DFT results

crystal	symmetry	method	result
ScPt8	I4/mmm	r2SCAN	Drude plasma frequency 5.96 eV; rms Fermi velocity ⟨v_F²⟩^(1/2) 4.43 ×10⁵ m/s; ρ0 × λ 7.19 ×10⁻¹⁶ Ω m²; ωp,min 5.84 eV; maximum plasma frequency 6.21 eV; ρλ product along the best axis 6.66 ×10⁻¹⁶ Ω m²
ordered LaGe1.5Si0.5	Pmm2	r2SCAN	Drude plasma frequency 4.67 eV; rms Fermi velocity ⟨v_F²⟩^(1/2) 6.02 ×10⁵ m/s; ρ0 × λ 15.0 ×10⁻¹⁶ Ω m²; ωp,min 3.29 eV; maximum plasma frequency 5.89 eV; ρλ product along the best axis 10.5 ×10⁻¹⁶ Ω m²
Sc2Au8Zn	Immm	r2SCAN	Drude plasma frequency 4.83 eV; rms Fermi velocity ⟨v_F²⟩^(1/2) 6.70 ×10⁵ m/s; ρ0 × λ 15.5 ×10⁻¹⁶ Ω m²; ωp,min 3.95 eV; maximum plasma frequency 5.25 eV; ρλ product along the best axis 13.1 ×10⁻¹⁶ Ω m²
Mg3In2Sn2	C2/m	r2SCAN	Drude plasma frequency 5.00 eV; rms Fermi velocity ⟨v_F²⟩^(1/2) 8.90 ×10⁵ m/s; ρ0 × λ 18.5 ×10⁻¹⁶ Ω m²; ωp,min 4.17 eV; maximum plasma frequency 5.55 eV; ρλ product along the best axis 15.7 ×10⁻¹⁶ Ω m²
CuZnSn	F-43m	r2SCAN	Drude plasma frequency 8.35 eV; rms Fermi velocity ⟨v_F²⟩^(1/2) 12.7 ×10⁵ m/s; ρ0 × λ 9.17 ×10⁻¹⁶ Ω m²
Ca2Au3In4Ge2	Cmmm	r2SCAN	Drude plasma frequency 5.07 eV; rms Fermi velocity ⟨v_F²⟩^(1/2) 8.04 ×10⁵ m/s; ρ0 × λ 16.2 ×10⁻¹⁶ Ω m²; ωp,min 3.70 eV; maximum plasma frequency 5.85 eV; ρλ product along the best axis 12.2 ×10⁻¹⁶ Ω m²
Ca3Au4Zn2Sn2	P-3m1	r2SCAN	Drude plasma frequency 5.19 eV; rms Fermi velocity ⟨v_F²⟩^(1/2) 7.20 ×10⁵ m/s; ρ0 × λ 14.1 ×10⁻¹⁶ Ω m²; ωp,min 4.17 eV; maximum plasma frequency 5.63 eV; ρλ product along the best axis 11.4 ×10⁻¹⁶ Ω m²
Sr3Ag4Al2	C2/m	r2SCAN	Drude plasma frequency 3.15 eV; rms Fermi velocity ⟨v_F²⟩^(1/2) 4.27 ×10⁵ m/s; ρ0 × λ 23.9 ×10⁻¹⁶ Ω m²; ωp,min 2.42 eV; maximum plasma frequency 3.89 eV; ρλ product along the best axis 16.0 ×10⁻¹⁶ Ω m²